Crystal	Case	Method	Remark	Kinetic isotope effect on the reverse rate, hydrogen over deuterium (at 125 °C)	Kinetic isotope effect on the reverse rate, hydrogen over deuterium (at 400 °C)
an O vacancy near the interface of amorphous La2O3 on amorphous SiO2	1.2 Å into the amorphous SiO2 from interface 1, total charge 0, reaction: Si-Si + a free H atom → Si• + H-Si, or a bridge of H	r²SCAN + harmonic transition-state theory	one path at one site in one model; may include a change elsewhere in the stack; only H's modes are counted; no tunnelling; not checked against measurements	4.3	2.3
SiO2 on (001) silicon (model 2)	Si dangling bond (backed by three Si, a model of the Pb1 centre) near the interface, 1.1 Å into the Si from interface 2, total charge +1, reaction: Si-H → H in one of that atom's back bonds	r²SCAN + harmonic transition-state theory	one path at one site in one model; only H's modes are counted; no tunnelling; the same calculation in HSE06 missed its lab check	1.6	1.5
threefold-coordinated Ge atom with one dangling bond and three Ge neighbours, near the interface between GeO2 and Ge(001)	1.5 Å into the Ge from interface 2, total charge -1, reaction: Ge-H → H in one of that atom's back bonds	r²SCAN + harmonic transition-state theory	one path at one site in one model; only H's modes are counted; no tunnelling; not checked against measurements	1.2	1.3
a Ge dangling bond (backed by three Si) near the interface of SiO2 on relaxed Si0.75Ge0.25(001)	0.5 Å into the Si0.75Ge0.25 from interface 2, total charge 0, reaction: Ge-H → bare Ge + H in a nearby bond	r²SCAN + harmonic transition-state theory	one path at one site in one model; more than one step, with one saddle converged; the products have a lower arrangement; only H's modes are counted; no tunnelling; the same calculation in HSE06 missed its lab check	1.6	1.5